Calculated properties

compound & space group & case & measured & method & remark & result \\
\hline
tetragonal Mo$_7$Ir intermetallic & No. 139 & - & - & PET-OMat-S (machine-learned potential) & - & ΔE$_f$ 0.0 eV per atom \\
monoclinic Cu$_2$GeSe$_3$TeZn & No. 8 & - & - & r²SCAN & - & electronic DOS in a window of about ±0.4 eV centered on the Fermi energy 0.097 states/eV per atom; highest Γ-point phonon frequency of the simulation cell 253.4 1/cm \\
trigonal sodium gallium selenide (NaGaSe$_2$) & No. 164 & at the lattice parameters of NaAlSe$_2$ & - & HSE06 & - & calculated energy band gap 1.6 eV \\
cubic barium iron hydride (Ba$_2$FeH$_6$) & No. 225 & - & - & PBEsol & - & lowest zone-center optical phonon frequency (negative if imaginary) 102.1 1/cm \\
rhombohedral CoNi$_3$ intermetallic & No. 166 & - & - & PBEsol & - & lowest zone-center optical phonon frequency (negative if imaginary) 112.0 1/cm \\
trigonal GeS$_5$SeSn$_2$ & No. 156 & - & - & HSE06+D3(BJ) & - & effective mass of electrons 0.41 m_0 \\
TaAuAl & P-62m & - & - & r²SCAN+rVV10 & - & electronic DOS in a window of about ±0.2 eV centered on the Fermi energy 0.590 states/eV per atom \\
orthorhombic NbNi$_2$ intermetallic & No. 63 & biaxially strained by +0.8% in the (001) plane & - & PBEsol & - & lowest zone-center optical phonon frequency (negative if imaginary) 74.23 1/cm \\
rhombohedral tantalum molybdenum nitride (Ta$_2$MoN$_3$) & No. 155 & +1% [0001] uniaxial strain & - & HISS & - & volume 10 Å^3/atom \\
monoclinic calcium niobium oxide (CaNb$_2$O$_6$) & No. 12 & - & CaNb2O6 (Pbcn): formation enthalpy = -2675.2 kJ/mol, or -3.0807 eV/atom (298 K) & rSCAN & doubtful: it includes the strain energy of another functional's geometry & ΔE$_f$ -3.0 eV per atom \\
tetragonal CsKLi$_4$Rb$_2$Te$_4$ & No. 107 & biaxially strained by -1.5% in the (001) plane & - & r²SCAN & - & lowest zone-center optical phonon frequency (negative if imaginary) 53.31 1/cm; average high-frequency dielectric constant 4.170; direction-averaged n(0) 2.042; Δn (n$_e$ − n$_o$) -0.066 \\
YCo3B2 & P6/mmm & at 10 GPa & - & r²SCAN & without LO-TO splitting & ω$_{max}$(Γ) 652 1/cm \\
monoclinic Ga$_4$S$_5$Se & No. 8 & - & - & HSE06+D3(BJ) & - & ΔE$_f$ -0.8 eV per atom \\
trigonal AsGa$_6$N$_2$P$_3$ & No. 156 & - & - & MACE-MPA-0 (machine-learned potential) & without LO-TO splitting & ω$_{max}$(Γ) 504 1/cm \\
tetragonal gold aluminum telluride (AuAlTe$_2$) & No. 122 & - & - & PET-MAD-S 1.6 (machine-learned potential) & - & ΔE$_f$ -0.4 eV per atom \\
tetragonal barium nickel tin germanide (BaNiSn$_2$Ge) & No. 107 & - & - & MACE-MPA-0 (machine-learned potential) & - & elastic constant C$_{44}$ 29.67 GPa; Poisson's ratio ν$_H$ in the Hill approximation 0.285; speed of sound (longitudinal, polycrystalline) 3.799 km s⁻¹; transverse sound velocity v$_t$ of the polycrystalline aggregate 2.084 km s⁻¹; θ$_D$ from elastic constants 237.9 K \\